{"formula": "BaAgZnAs2", "sg": "I-4m2", "case": "on the lattice of BaCuZnAs2", "xc": "DFT (PBEsol)", "phonon-limited in-plane resistivity ρab at 300 K [μΩ cm]": 55.00, "phonon-limited electrical resistivity ρc at 300 K [μΩ cm]": 42.48, "λ": 0.702, "mean free path le of conduction electrons at 300 K [nm]": 3.980}
{"formula": "CaPtP", "sg": "I4_1md", "xc": "DFT (r2SCAN)", "phonon-limited in-plane resistivity ρab at 300 K [μΩ cm]": 29.64, "phonon-limited electrical resistivity ρc at 300 K [μΩ cm]": 32.08, "λ": 0.439, "mean free path le of conduction electrons at 300 K [nm]": 6.611}
{"formula": "TaIrAl", "sg": "P-62m", "xc": "DFT (r2SCAN)", "phonon-limited in-plane resistivity ρab at 300 K [μΩ cm]": 90.67, "phonon-limited electrical resistivity ρc at 300 K [μΩ cm]": 52.66, "λ": 0.523, "mean free path le of conduction electrons at 300 K [nm]": 3.741}
{"formula": "Hf2Zr2Al3", "sg": "P6/mmm", "xc": "DFT (r2SCAN)", "phonon-limited in-plane resistivity ρab at 300 K [μΩ cm]": 32.10, "phonon-limited electrical resistivity ρc at 300 K [μΩ cm]": 18.34, "λ": 0.278, "mean free path le of conduction electrons at 300 K [nm]": 7.730}
{"formula": "LaRhBN", "sg": "P4/nmm", "xc": "DFT (r2SCAN)", "remark": "doubtful", "phonon-limited in-plane resistivity ρab at 300 K [μΩ cm]": 17.43, "λ": 0.277}
{"formula": "CaNiSiGe2", "sg": "I4mm", "case": "on the lattice of CaPtSiGe2", "xc": "DFT (r2SCAN)", "phonon-limited in-plane resistivity ρab at 300 K [μΩ cm]": 23.25, "phonon-limited electrical resistivity ρc at 300 K [μΩ cm]": 32.51, "λ": 0.552, "mean free path le of conduction electrons at 300 K [nm]": 6.278}
{"formula": "Ag", "case": "-1.5% biaxial strain in the (111) plane", "measured": "unstrained Ag (Fm-3m): resistivity = 1.59 μΩ cm (bulk), resistivity = 1.63 μΩ cm (bulk), electron–phonon coupling constant = 0.1 (point-contact (transport-like) lambda, free-electron model, point-contact spectroscopy)", "xc": "DFT (PBEsol)", "phonon-limited in-plane resistivity ρab at 300 K [μΩ cm]": 1.507, "phonon-limited electrical resistivity ρc at 300 K [μΩ cm]": 1.585, "λ": 0.117, "mean free path le of conduction electrons at 300 K [nm]": 55.89}
{"formula": "MoAlSi", "sg": "P3_212", "case": "on the lattice of TaAlSi", "xc": "DFT (PBEsol)", "phonon-limited in-plane resistivity ρab at 300 K [μΩ cm]": 84.74, "phonon-limited electrical resistivity ρc at 300 K [μΩ cm]": 37.07, "λ": 0.419, "mean free path le of conduction electrons at 300 K [nm]": 3.637}
{"formula": "SrSi2", "sg": "P6_3/mmc", "xc": "DFT (r2SCAN)", "phonon-limited in-plane resistivity ρab at 300 K [μΩ cm]": 22.59, "phonon-limited electrical resistivity ρc at 300 K [μΩ cm]": 26.51, "λ": 0.381, "mean free path le of conduction electrons at 300 K [nm]": 10.16}
{"formula": "hcp Pd", "sg": "P6_3/mmc", "measured": "Pd (Fm-3m): resistivity = 10.54 μΩ cm (293 K), resistivity = 10.8 μΩ cm (293 K)", "xc": "DFT (r2SCAN)", "phonon-limited in-plane resistivity ρab at 300 K [μΩ cm]": 15.57, "phonon-limited electrical resistivity ρc at 300 K [μΩ cm]": 16.14, "λ": 0.692, "mean free path le of conduction electrons at 300 K [nm]": 4.309}
{"formula": "Hf4C2SiSn", "sg": "P-6m2", "xc": "DFT (r2SCAN)", "phonon-limited in-plane resistivity ρab at 300 K [μΩ cm]": 20.36, "phonon-limited electrical resistivity ρc at 300 K [μΩ cm]": 53.56, "λ": 0.421, "mean free path le of conduction electrons at 300 K [nm]": 8.410}
{"formula": "Ti4IrAg", "sg": "P4/mmm", "xc": "DFT (r2SCAN)", "phonon-limited in-plane resistivity ρab at 300 K [μΩ cm]": 22.31, "phonon-limited electrical resistivity ρc at 300 K [μΩ cm]": 43.38, "λ": 0.263, "mean free path le of conduction electrons at 300 K [nm]": 7.333}